Calculated properties

1. single P atom adsorbed on monolayer MoSe2: transition-state theory on rev-vdW-DF2 with r²SCAN+rVV10's prefactor (remark: the same calculation in r2SCAN+rVV10 missed its lab check on barriers) per-path rate constant for hopping in the lowest-barrier direction at 25 °C 1.2e+06 s⁻¹, per-path rate constant for hopping in the lowest-barrier direction at 100 °C 2e+07 s⁻¹, per-path rate constant for hopping in the lowest-barrier direction at 250 °C 4.7e+08 s⁻¹, per-path rate constant for hopping in the lowest-barrier direction at 400 °C 2.7e+09 s⁻¹
2. SiH3SiH2SiH2 adsorbed on Si-terminated Mo3Si(110) precovered with 14.8 F per nm², 1.35 nm² cell: rev-vdW-DF2 (remark: the surface itself rearranges; the layer rearranges into a lower form than its reference; the layer has a lower arrangement that the search missed; may include a further rebuilding of the surface) shortest adsorbate-surface Si-Si bond length 2.62 angstrom, minimum adsorbate–surface Si–Mo distance 2.67 angstrom, minimum adsorbate–surface H–Mo distance 1.88 angstrom, length of the longest Si-H bond within the adsorbed species 1.64 angstrom, longest Si-Si bond length in the adsorbate 2.37 angstrom